## Ag2O4SiZn (Pc), substitutional gold impurity at the zinc site (Au(Zn)), 1 in 4
MS0 results
remark: doubtful: it includes the strain energy of another functional's geometry
substitutional energy: 4.06 eV

## Ba5Au2Bi (Fmmm), La substituting for Ba (14-fold site), 1 in 20
PET-OMat-S (machine-learned potential) results
substitutional energy: 0.34 eV

## Au2Ga2Y (Cmme), substitutional silicon impurity at the gallium site (Si(Ga)) (4-fold site), 1 in 12
HSE06 results
substitutional energy: 0.46 eV

## Ga2GeO4 (Ama2), substitutional fluorine impurity at the oxygen site (F(O)) (site 1 of 3), 1 in 24
HSE06 results
remark: doubtful: it includes the strain energy of another functional's geometry
substitutional energy: 1.62 eV

## Cu2ZnSnS4 (I-4), Ga substituting for Cu (site 1 of 2), 1 in 10
BEEF-vdW results
substitutional energy: 0.68 eV

## C15 Co2Ta (Fd-3m), substitutional iridium impurity at the cobalt site (Ir(Co)), 1 in 16
HSE06 results
remark: doubtful: the cell isn't fully relaxed
substitutional energy: -1.68 eV

## beta-PbO2 (P42/mnm), W substituting for Pb, 1 in 8
vdW-DF3-opt2 results
substitutional energy: -5.47 eV

## β-ZrSi (Cmcm), Pt substituting for Si, 1 in 12
HSE06 results
substitutional energy: -0.19 eV